{"formula": "half-Heusler TiNiSn", "case": "+1.5% biaxial strain in the (001) plane", "xc": "SevenNet-0+D3(BJ) (machine-learned potential)", "strain energy [meV per atom]": 4.292, "mean in-plane stress σ∥ (positive = tensile) [GPa]": 2.717}
{"formula": "rutile TiO₂", "lab value": "TiO2 (anatase, I41/amd): hole mass = 0.8 m_e", "xc": "PBE", "hole conductivity effective mass (directional harmonic mean) [mₑ]": 3.307}